| Compound | System | Functional | Remark | NQCC C_Q for ¹⁷O [MHz] |
|---|---|---|---|---|
| reduced-density amorphous InGaZnO4 (ρ = 4.75 g cm⁻³) | O atom (bonded to 1 In and 2 Zn; 3.90 Å from the defect) at interstitial H (charge -1; as H on metal; nearest metals Zn at 1.6 Å, In at 2.5 Å, Zn at 2.7 Å, Zn at 3.0 Å and In at 3.1 Å) | LAK on r2SCAN geometries | such values missed their lab check; a learned potential made the glass; usually not the lowest form at this charge; includes a lasting rearrangement of the glass | 5.15 |